Simulation summary

Calculations on Cu₂Pd₃O₈ (Imm2, orthorhombic) with r2SCAN meta-GGA (remark: doubtful: the cell and its end members may not have kept one structure) yield an alloy formation enthalpy from the F-43m parent compounds Cu₅O₈ and Pd₅O₈ of -35.88 meV atom⁻¹.